Within optB86b-vdW+U, VSnO4 (space group #109) (remark: doubtful: it includes the strain energy of another functional's geometry) is found to have an energy relative to the composition-weighted average of SnO2 and VO2 in their P42/mnm forms of -49.83 meV atom⁻¹.